We ran ωB97M-V//ωB97X-D3(BJ) on gaseous WF2Cl (name: chlorodifluorotungsten) (remark: a ground state's spin is unsure) and found that its E(cation//cation) − E(cation//neutral) is -0.53 eV.
When gaseous SnCl4(SMe2) (name: tetrachloro(dimethyl sulfide)tin) is calculated with ωB97M-V//ωB97X-D3(BJ), the adiabatic minus vertical energy of the cation (relaxed cation is a loose complex of fragments) is -1.31 eV and the ΔE for anion relaxation from the neutral equilibrium structure is -1.18 eV.
We ran ωB97M-V//ωB97X-D3(BJ) on gaseous SnF (name: tin monofluoride) and found that its E(cation//cation) − E(cation//neutral) is -0.06 eV and its ΔE for anion relaxation from the neutral equilibrium structure is -0.07 eV.
When gaseous B(vinyl)2 (name: divinylboron) is calculated with ωB97M-V//ωB97X-D3(BJ), the E(cation//cation) − E(cation//neutral) is -0.19 eV and the ΔE for anion relaxation from the neutral equilibrium structure is -0.35 eV.
When gaseous Rh(EtCp)2 (name: bis(ethylcyclopentadienyl)rhodium) is calculated with ωB97M-V//ωB97X-D3(BJ), the E(cation//cation) − E(cation//neutral) is -0.36 eV.
We ran ωB97M-V//ωB97X-D3(BJ) on gaseous CoF3 (name: cobalt trifluoride) (remark: a ground state's spin is unsure) and found that its E(cation//cation) − E(cation//neutral) is -0.10 eV.
We ran ωB97M-V//ωB97X-D3(BJ) on gaseous NbF (name: niobium monofluoride) and found that its E(cation//cation) − E(cation//neutral) is -0.05 eV.
We ran ωB97M-V//ωB97X-D3(BJ) on gaseous PdOF (name: fluorooxopalladium) and found that its E(cation//cation) − E(cation//neutral) is -0.11 eV and its ΔE for anion relaxation from the neutral equilibrium structure is -0.07 eV.
When gaseous InEt3 (name: triethylindium) is calculated with ωB97M-V//ωB97X-D3(BJ), the E(cation//cation) − E(cation//neutral) is -0.99 eV.
When gaseous CFClI (name: chlorofluoroiodomethyl radical) is calculated with ωB97M-V//ωB97X-D3(BJ), the E(cation//cation) − E(cation//neutral) is -0.80 eV and the ΔE for anion relaxation from the neutral equilibrium structure is -1.33 eV.
We ran ωB97M-V//ωB97X-D3(BJ) on gaseous CClBrI2 (name: bromochlorodiiodomethane) and found that its change in cation energy upon geometry optimization from the neutral structure (cation rearranges) is -0.32 eV and its ΔE for anion relaxation from the neutral equilibrium structure is -0.74 eV.
When gaseous IrF2(NH2) (name: amidodifluoroiridium) is calculated with ωB97M-V//ωB97X-D3(BJ), the E(cation//cation) − E(cation//neutral) is -0.28 eV and the ΔE for anion relaxation from the neutral equilibrium structure is -1.17 eV.
When gaseous InH2(NHtBu) (name: (tert-butylamido)dihydridoindium) is calculated with ωB97M-V//ωB97X-D3(BJ), the E(cation//cation) − E(cation//neutral) is -0.53 eV.
When gaseous Mo(PF3)3 (name: tris(trifluorophosphine)molybdenum) is calculated with ωB97M-V//ωB97X-D3(BJ), the E(cation//cation) − E(cation//neutral) is -0.78 eV and the ΔE for anion relaxation from the neutral equilibrium structure is -0.21 eV.
When gaseous Ti(NH2)3(NMe2) (name: triamido(dimethylamido)titanium) is calculated with ωB97M-V//ωB97X-D3(BJ), the E(cation//cation) − E(cation//neutral) is -0.96 eV.
We ran ωB97M-V//ωB97X-D3(BJ) on gaseous Mo(CO)3 (name: tricarbonylmolybdenum) and found that its E(cation//cation) − E(cation//neutral) is -0.34 eV and its ΔE for anion relaxation from the neutral equilibrium structure is -0.03 eV.
When gaseous ZnCl(Me-amd) (name: chloro(N,N'-dimethylacetamidinato)zinc) is calculated with ωB97M-V//ωB97X-D3(BJ), the E(cation//cation) − E(cation//neutral) is -0.17 eV.
When gaseous Ga(MeCp)Me2 (name: dimethyl(methylcyclopentadienyl)gallium) is calculated with ωB97M-V//ωB97X-D3(BJ), the E(cation//cation) − E(cation//neutral) is -0.60 eV.
When gaseous GeMe3(SiH3) (name: trimethyl(silyl)germane) is calculated with ωB97M-V//ωB97X-D3(BJ), the E(cation//cation) − E(cation//neutral) is -0.87 eV.
We ran ωB97M-V//ωB97X-D3(BJ) on gaseous Cr(PF3)3 (name: tris(trifluorophosphine)chromium) (remark: a ground state's spin is unsure) and found that its E(cation//cation) − E(cation//neutral) is -1.21 eV and its ΔE for anion relaxation from the neutral equilibrium structure is -0.35 eV.
We ran ωB97M-V//ωB97X-D3(BJ) on gaseous BMe2(CH2tBu) (name: dimethyl(neopentyl)borane) and found that its E(cation//cation) − E(cation//neutral) is -0.89 eV.
We ran ωB97M-V//ωB97X-D3(BJ) on gaseous PH(SiH3) (name: hydrido(silyl)phosphorus) and found that its change in cation energy upon geometry optimization from the neutral structure (cation rearranges) is -1.66 eV and its ΔE for anion relaxation from the neutral equilibrium structure is -0.15 eV.
We ran ωB97M-V//ωB97X-D3(BJ) on gaseous GeHBr3 (name: tribromogermane) and found that its E(cation//cation) − E(cation//neutral) is -0.66 eV and its ΔE for anion relaxation from the neutral equilibrium structure is -1.22 eV.
We ran ωB97M-V//ωB97X-D3(BJ) on gaseous SOCl2 (name: thionyl chloride) and found that its E(cation//cation) − E(cation//neutral) is -0.38 eV and its ΔE for anion relaxation from the neutral equilibrium structure is -1.93 eV.